{"formula": "Hf2SrBaO6", "sg": "I-42m", "xc": "MACE-MPA-0 (machine-learned potential)", "formation energy from the elements [eV/atom]": -3.53}
{"formula": "Li2GeO3 (lithium metagermanate)", "sg": "Cmc2_1", "xc": "MACE-MPA-0+D3(BJ) (machine-learned potential)", "formation energy from the elements [eV/atom]": -2.18}
{"formula": "Cd3SSeTe", "sg": "Imm2", "xc": "PBEsol", "remark": "doubtful: it includes the strain energy of another functional's geometry", "formation energy from the elements [eV/atom]": -0.49}
{"formula": "LiSbSe2", "sg": "P4/nmm", "case": "2D form, 1L", "xc": "revPBE+D3(BJ)", "remark": "doubtful: it includes the strain energy of another functional's geometry", "formation energy from the elements [eV/atom]": -0.53}